First-principles data

crystal  system  theory  remark  transition level above valence band (+2/0) [eV]  pressure coefficient of the transition level's height above the valence band (+2/0) [meV/GPa]  pressure coefficient of the transition level's depth below the conduction band (+2/0) [meV/GPa]
baddeleyite-type hafnium dioxide  nitrogen interstitial next to the hydrogen interstitial, ground-state configuration in each charge state  DD-r2SCAN  not checked against measurements  2.45  -6  14